Calculated properties

an Os adatom on Pt(111) was studied in r²SCAN+rVV10, where its shortest interatomic distance to Pt at the top of the lowest hopping barrier equals 2.40 Å, its height h at the TS of the most favorable hop, above the top atom of the clean surface equals 1.71 Å, its Bader charge at the saddle point of the lowest-barrier hop equals 0.41 e and its magnitude of the adatom's Hirshfeld magnetic moment (spin only) at the easiest hop's transition state equals 2.80 Bohr magnetons.